DFT results

1. Mn4WNb [P-3m1, #164], +3% biaxial strain in the (0001) plane: r2SCAN+SOC (remark: doubtful: the average over energy may be far from the value at the Fermi level itself, and can even change the other way) DOS near E_F (about ±0.4 eV) 1.351 states/eV per atom
2. VGaMn3Se8 [R3m, #160], +1% biaxial strain in the (0001) plane, other dimensions held: PBEsol (remark: doubtful) DOS near E_F (about ±0.4 eV) 0.500 states/eV per atom, near-E_F spin polarization -17.00 %, highest spin moment of any atom 2.421 Bohr magnetons, elastic strain energy 1.055 meV/atom, mean in-plane normal stress in the tension-positive convention 1.038 GPa
3. La5CaS8 [I-4, #82]: LDA DOS near E_F (about ±0.4 eV) 0.568 states/eV per atom
4. BiGa2Pd8 [C2/m, #12], on the lattice of Pd8Si2Bi: PBEsol DOS near E_F (about ±0.4 eV) 0.438 states/eV per atom
5. Si6C5Sn [P3m1, #156]: r²SCAN DOS near E_F (about ±0.4 eV) 0.221 states/eV per atom
6. BiAsSe [Pnma, #62]: r2SCAN+D3(BJ) DOS near E_F (about ±0.4 eV) 0.079 states/eV per atom
7. FeMnNi2 [P4/mmm, #123]: PBEsol DOS near E_F (about ±0.4 eV) 1.283 states/eV per atom, near-E_F spin polarization 24.81 %, highest spin moment of any atom 2.256 Bohr magnetons, energy relative to the ordered Pmmm structure 63.91 meV/atom
8. Al2TiSr3O9 [P-3m1, #164], +2% uniaxial strain along [0001]: PBEsol DOS near E_F (about ±0.4 eV) 0.559 states/eV per atom, elastic strain energy 3.271 meV/atom, σ (uniaxial, tension positive) 4.884 GPa
9. C14 Co3Mo2Si: r²SCAN (remark: doubtful: two programs disagree under PBEsol) DOS near E_F (about ±0.4 eV) 1.076 states/eV per atom
10. Al4NiCo5Ti2 [I4/mmm, #139], +1.5% uniaxial strain along [001], other dimensions held: PBEsol DOS near E_F (about ±0.4 eV) 0.703 states/eV per atom, elastic strain energy 2.404 meV/atom, σ (uniaxial, tension positive) 3.678 GPa
11. Y2SbTe [Fd-3m, #227]: OFR2 DOS near E_F (about ±0.4 eV) 0.413 states/eV per atom
12. AlFeMn7Ta3 [P3m1, #156]: AM05 DOS near E_F (about ±0.4 eV) 1.327 states/eV per atom, near-E_F spin polarization 5.04 %, highest spin moment of any atom 0.889 Bohr magnetons
13. V3ZrS5Te3 [P3m1, #156]: rev-vdW-DF2 (remark: doubtful) DOS near E_F (about ±0.4 eV) 0.690 states/eV per atom, near-E_F spin polarization -8.40 %, highest spin moment of any atom 0.698 Bohr magnetons
14. Sc3UCo6Ge2 [P3m1], +3% biaxial strain in the (0001) plane, other dimensions held: PBEsol+SOC DOS near E_F (about ±0.4 eV) 1.127 states/eV per atom, elastic strain energy 26.91 meV/atom, mean in-plane normal stress in the tension-positive convention 9.652 GPa
15. Rh2AgGe [Fm-3m]: r²SCAN DOS near E_F (about ±0.4 eV) 0.467 states/eV per atom
16. WSiO4 [Pmm2], Pmm2 order with 40% unlike pairs: MVS DOS near E_F (about ±0.4 eV) 0.215 states/eV per atom
17. MgNi2Te3 [P6322], +0.8% biaxial strain in the (0001) plane: SCAN DOS near E_F (about ±0.4 eV) 0.578 states/eV per atom
18. Pd9Cr2Ti [P4/mmm, #123]: LDA DOS near E_F (about ±0.4 eV) 1.020 states/eV per atom, near-E_F spin polarization 44.81 %, highest spin moment of any atom 2.903 Bohr magnetons
19. Mo3TiS6Te2 [P3m1, #156], -0.8% biaxial strain in the (0001) plane: rev-vdW-DF2 DOS near E_F (about ±0.4 eV) 0.250 states/eV per atom, elastic strain energy 1.875 meV/atom, mean in-plane normal stress in the tension-positive convention -1.799 GPa
20. TiTa2VS8 [P2/m]: HSE06+D3(BJ) DOS near E_F (about ±0.4 eV) 0.192 states/eV per atom, near-E_F spin polarization -0.49 %, highest spin moment of any atom 1.701 Bohr magnetons
21. Al3AgCu3 [P1, #1], P1 order with 50% unlike pairs: HSE06 DOS near E_F (about ±0.4 eV) 0.229 states/eV per atom
22. CmPd3 [Pm-3m, #221]: HSE12s DOS near E_F (about ±0.4 eV) 0.214 states/eV per atom, highest spin moment of any atom 6.880 Bohr magnetons
23. Ba2InTe4 [P21/m], +3% biaxial strain in the (001) plane, other dimensions held: PBEsol DOS near E_F (about ±0.4 eV) 0.099 states/eV per atom, elastic strain energy 12.81 meV/atom, mean in-plane normal stress in the tension-positive convention 1.782 GPa
24. Sc6SnTe4S [C2/m]: LDA DOS near E_F (about ±0.4 eV) 0.566 states/eV per atom